At the DFT-PBE level, the (112̄0) surface plane of trigonal hafnium niobium aluminum carbide HfNbAlC in P3̄m1 (8.0 Å thin film) shows a surface energy γ of 2.4 J m⁻².

According to PET-OMAD-S+D3(BJ) (machine-learned potential), the (010) surface of HfSnO4 in P21/m (6.9 Å film) has a surface energy γ of 1.7 J m⁻².

According to SevenNet-0 (machine-learned potential), the (010) surface of In2AlAs2Sb in Imm2 (6.5 Å film) has a surface energy γ of 0.4 J m⁻².

According to DFT-r2SCAN, the (110) surface plane of cubic intermetallic LiSc₂Pt in Fm3̄m (9.2 Å thin film) has a surface energy γ of 1.4 J m⁻².

At the DFT-PBEsol level, the (0001) surface of SnO2 in P3121 (10.4 Å film) shows a surface energy γ of 0.6 J m⁻².

According to PET-OMat-S (machine-learned potential), the (001) surface plane of orthorhombic zinc monoarsenide (7.6 Å thin film) has a surface energy γ of 0.4 J m⁻².

At the DFT-PBEsol level, the (010) surface of TiMoP2 in Imm2 (9.8 Å film) shows a surface energy γ of 2.7 J m⁻².

At the DFT-PBEsol level, the (0001) surface plane of rhombohedral indium copper oxide InCu₃O₂ in R3̄m (13.0 Å thin film) shows a surface energy γ of 0.1 J m⁻².